{"formula": "dinickel silicide", "sg": "Pnma, orthorhombic", "xc": "DFT-r2SCAN", "maximum first-shell Si–neighbour separation r_max [Å]": 2.696}
{"formula": "orthorhombic tridymite (silicon dioxide)", "sg": "C222₁, orthorhombic", "case": "[100] axis strained uniaxially by +1%", "xc": "DFT-PBEsol", "maximum first-shell Si–neighbour separation r_max [Å]": 1.621, "strain averaged over the two transverse directions [%]": 0.181}
{"formula": "Ca₂Co₂SiN", "sg": "Immm, orthorhombic", "case": "biaxially strained by -0.5% in the (010) plane", "xc": "DFT-r2SCAN", "maximum first-shell Si–neighbour separation r_max [Å]": 2.249, "strain along the (010) plane normal [%]": 0.229}